{"formula": "α-quartz O2Si", "case": "N interstitial, defect charge of +1", "xc": "r²SCAN", "Bader atomic charge at a single O site (distance to defect centre: 0.6 Å) [e]": -0.37, "2-atom average of the Si net atomic charge (Bader) at 2.2 Å from the defect center [e]": 3.19, "Bader atomic charge at a single O site (distance to defect centre: 2.6 Å) [e]": -1.61, "Bader atomic charge at a single O site (distance to defect centre: 2.7 Å) [e]": -1.60, "Bader atomic charge at a single O site (distance to defect centre: 2.8 Å) [e]": -1.60, "Bader atomic charge at a single O site (distance to defect centre: 2.9 Å) [e]": -1.58}